[r²SCAN+rVV10] a free-standing (010) film of 4 cation layers cut from polar orthorhombic (Pca21) ZrO2, polar axis c, bare (remark: not checked against measurements): effective coordination number in cation layer 1 (counted from the surface, mean of both faces) = 5.4, effective coordination number in cation layer 2 (counted from the surface, mean of both faces) = 6.8
[r²SCAN+rVV10] freestanding Hf0.5Zr0.5O2 membrane with (011) faces and 8 cation layers, derived from the monoclinic P21/c polymorph, Hf and Zr in alternate planes, bare (remark: not checked against measurements): effective coordination number in cation layer 1 (counted from the surface, mean of both faces) = 5.25, effective coordination number in cation layer 2 (counted from the surface, mean of both faces) = 6.45, effective coordination number in cation layer 3 (counted from the surface, mean of both faces) = 6.8, effective coordination number in cation layer 4 (counted from the surface, mean of both faces) = 6.8
[r²SCAN+rVV10] a free-standing (001) film of 3 cation layers cut from polar orthorhombic (Pca21) HfO2, polar axis c, with 1 × (OH⁻ added on the positive face and H⁺ added on the negative face) per 26 Å² cell (remark: not checked against measurements): effective coordination number in cation layer 1 (counted from the polarization's positive face) = 5.6, effective coordination number in cation layer 2 (counted from the polarization's positive face) = 6.6, effective coordination number in cation layer 3 (counted from the polarization's positive face) = 5.8